Simulation summary

the study of doping limits (r2SCAN, against HSE06's band edges) predicts that HgGa4As4S (R3m) has a p-type doping limit relative to the valence band maximum of 0.64 eV, an n-type doping limit (E_CBM − E_F) of -0.07 eV and a larger of the n-type and p-type doping limits of 0.64 eV.